optB88-vdW gives Ca3PdNi (#11) a density of states within about 0.2 eV of the Fermi level of 0.523 states/eV per atom. HSE06 predicts that the (10-10) surface of La3Pd6Zn2Al (P-3m1) (9.8 Å film) (remark: doubtful: it includes the strain energy of another functional's geometry) has a surface energy of 1.06 J/m2. HSE06 predicts that Cu4ZnAl (#12) (remark: doubtful) has a density of states within about 0.4 eV of the Fermi level of 0.215 states/eV per atom. PBEsol+D3(BJ) predicts that In3Ga2As2Sb3 (#5) (remark: doubtful: it includes the strain energy of another functional's geometry) has an energy of formation of -0.08 eV/atom. r2SCAN predicts that Ca6AuAg (100) (#139) (t_film = 13.0 Å) has a mean distance to the nearest neighbour of 3.238 Å, a distance between the film's outermost nuclei of 10.63 Å and a shortest distance between two atoms of 2.951 Å. PET-OMAD-S (machine-learned potential) gives MgCdSSe (P4/mmm) (remark: without LO-TO splitting) a top optical phonon of 232 cm-1. r²SCAN+SOC predicts that PtPd5GeSi2 (Amm2) has a density of states within about 0.4 eV of the Fermi level of 0.217 states/eV per atom. r2SCAN predicts that Zr substituting for Ti in Ti2Ni2Ag (P4/mbm) (1 in 12) has a lattice constant a of 6.944 Å, a lattice constant c of 2.969 Å, a mean distance from the doped site to its 6 nearest neighbours of 2.623 Å and a change in volume per atom of 1.464 %. PBEsol gives scheelite-type ScVO4 (001) (t_film = 10.6 Å) an electron affinity of 5.32 eV. AM05 gives the point defect Sc_Ca (17-fold site) in CaSi3 (#139) (1 out of 16) (remark: doubtful: it includes the strain energy of another functional's geometry) a substitution energy of -0.24 eV. r2SCAN gives Li substituting for Cu in Cu6MnO8 (I4/mmm) (1 in 12) a lattice constant a of 6.379 Å, a lattice constant c of 9.038 Å, a mean distance from the doped site to its 4 nearest neighbours of 2.021 Å and a change in volume per atom of -0.619 %. PBEsol+DMFT gives the point defect Ru_Al in FeSi-type PtAl (1 out of 16) a largest lasting moment of a d shell in the paramagnet of 0.504 μB and a largest instantaneous moment of a d shell of 1.606 μB. r²SCAN+D3(BJ) gives NaAuC2 (110) (#123) (t_film = 7.9 Å) an ionization energy of 5.52 eV. r²SCAN+D3(BJ) gives the point defect Ir_Sn in ilmenite-type CaSnO3 (1 out of 8) (remark: doubtful: the run may have ended in a false, metastable or unconverged electronic or spin state) a largest spin moment on one atom of 0.555 μB. MACE-MPA-0 (machine-learned potential) predicts that AcCuTeO6 (#149) has a lowest optical phonon at the zone centre (negative if imaginary) of 93.43 cm⁻¹. vdW-DF2 predicts that B4PAsSb2 (11-20) (#160) (t_film = 7.0 Å) (remark: doubtful: it includes the strain energy of another functional's geometry) has a surface energy of 0.85 J/m2.